crystal & space group & method & remark & ΔH$_{mix}$ relative to HfO$_{2}$ (Pbca) and ZrO$_{2}$ (Pbca) [meV/atom] \\
\hline
HfZrO$_{4}$ (HZO) & P2$_{1}$2$_{1}$2$_{1}$, No. 19 & LDA & doubtful: it includes the strain energy of another functional's geometry & 0.400 \\
HfZr$_{7}$O$_{16}$ & P1, No. 1 & SevenNet-l3i5 (machine-learned potential) & - & 0.842 \\